Formula, Case, Theory, Remark, Result
"amorphous Si3N4 with 4.3 NH2 and 4.3 NH per nm², carrying the product of RuO4 → RuO4* (with new covalent bonds)", "reaction RuO2(μ-O)2* + H2 → (RuO2(μ-O)2·H2)* (with its H-H bond parted), 1.16 nm² cell, gas at 10 Pa", transition-state theory on optB88-vdW//r²SCAN+rVV10, not checked against measurements; a spin crossing wasn't calculated; its edge-sharing tetrahedra may be unusually reactive; one patch of a glass that a learned potential made; the precursor's own reaction is doubtful; the slab has a lower form, "Arrhenius parameter Ea for the rate constant from the adsorbed state at 250 °C 0.58 eV; common logarithm of the forward reaction rate coefficient (per second, from the adsorbed state) at 250 °C 4.7; log10(k_−1/s⁻¹) for the reverse step at 250 °C -8.4; lg of the reactive collision probability at the surface at 250 °C -8.0"
amorphous SiO2 with 4.1 OH per nm², "reaction O-H* + Ta(NMe2)5 → O-Ta(NMe2)4* + HNMe2 (Ta(NMe2)5 = pentakis(dimethylamido)tantalum) at a full inhibitor layer of acetic acid (bound by AcOH + OH* → C2H3O2* + H2O; 3.4 per nm²), 1.45 nm² cell, gas at 10 Pa", transition-state theory on HSE06-D3(BJ)//r²SCAN+rVV10, not checked against measurements; one patch of a glass that a learned potential made; the slab has a lower form; with estimated vibrations, "Arrhenius parameter Ea for the rate constant from the adsorbed state at 250 °C 1.69 eV; common logarithm of the forward reaction rate coefficient (per second, from the adsorbed state) at 250 °C -3.1; lg of the reactive collision probability at the surface at 250 °C -20.0"
a-Al2O3 with an OH site density of 7.2 sites/nm², "reaction O-H* + Mo(NtBu)2(NMe2)2 → O-Mo(NtBu)2(NMe2)* + HNMe2 (Mo(NtBu)2(NMe2)2 = bis(tert-butylimido)bis(dimethylamido)molybdenum) at a full inhibitor layer of bis(dimethylamino)dimethylsilane (bound by SiMe2(NMe2)2 + H* → SiC4H12N* + C2H7N; 1.8 per nm²), 1.11 nm² cell, gas at 10 Pa", transition-state theory on rev-vdW-DF2//r²SCAN+rVV10, not checked against measurements; an unconfirmed saddle; crowded by its periodic images; one patch of a glass that a learned potential made; the slab has a lower form; with estimated vibrations, "Arrhenius parameter Ea for the rate constant from the adsorbed state at 250 °C 1.29 eV; common logarithm of the forward reaction rate coefficient (per second, from the adsorbed state) at 250 °C -3.0"
clean (0001) surface of ruthenium, "reaction RuO4 → RuO3* + O* at a full inhibitor layer of CF3COOH (bound by CF3COOH → C2O2F3* + ½ H2; 6.3 per nm²), less one molecule per cell,, 1.57 nm² cell, gas at 10 Pa", transition-state theory on r²SCAN+rVV10, "not checked against measurements; from a constrained structure, not a true saddle; the inhibitors move aside, over an unknown barrier; the rate leaves out the wait in a deeper state, so may be far too fast; the top may be a constrained point on the way into the layer; with estimated vibrations", "Arrhenius parameter Ea for the rate constant from the adsorbed state at 250 °C 0.71 eV; log10 A (s⁻¹), reaction from the adsorbed state, 250 °C 12.1; common logarithm of the forward reaction rate coefficient (per second, from the adsorbed state) at 250 °C 5.2; log10(k_−1/s⁻¹) for the reverse step at 250 °C -38.0; lg of the reactive collision probability at the surface at 250 °C -8.2"
clean TiN (100) facet, "reaction GaMe3 → GaMe2* + Me* (GaMe3 = trimethylgallium), 1.16 nm² cell, gas at 10 Pa", transition-state theory on optB88-vdW//r²SCAN+rVV10, r2SCAN+rVV10 missed its lab check on sticking probabilities; the saddle may be that of another motion; with estimated vibrations, "Arrhenius parameter Ea for the rate constant from the adsorbed state at 250 °C 1.25 eV; common logarithm of the forward reaction rate coefficient (per second, from the adsorbed state) at 250 °C 1.4; log10(k_−1/s⁻¹) for the reverse step at 250 °C 6.6; base-10 logarithm of the per-site forward rate in s⁻¹ at 250 °C, assuming no reverse reaction -1.3"
a-HfO2 with an OH site density of 6.7 sites/nm², "reaction O-H* + Ti(NMe2)4 → O-Ti(NMe2)3* + HNMe2 (Ti(NMe2)4 = tetrakis(dimethylamido)titanium), 1.19 nm² cell, gas at 10 Pa", transition-state theory on r²SCAN+rVV10, this method missed its lab check on sticking probabilities; includes a rearrangement of the surface; one patch of a glass that a learned potential made; other bonds change too, "Arrhenius parameter Ea for the rate constant from the adsorbed state at 250 °C 0.04 eV; log10 A (s⁻¹), reaction from the adsorbed state, 250 °C 12.6; common logarithm of the forward reaction rate coefficient (per second, from the adsorbed state) at 250 °C 12.2"
clean (111) surface of copper, "reaction CH3S* + H2 → MeSH + H* at a full inhibitor layer of methanethiol (bound by MeSH → CH3S* + ½ H2; 6.1 per nm²), 1.48 nm² cell, gas at 10 Pa", transition-state theory on optB88-vdW//r²SCAN+rVV10, r2SCAN+rVV10 missed its lab check on layers' densities and losses; a higher saddle may lie on the way, "Arrhenius parameter Ea for the rate constant from the adsorbed state at 250 °C 0.98 eV; common logarithm of the forward reaction rate coefficient (per second, from the adsorbed state) at 250 °C 1.0; log10(k_−1/s⁻¹) for the reverse step at 250 °C 8.9; lg of the reactive collision probability at the surface at 250 °C -11.9"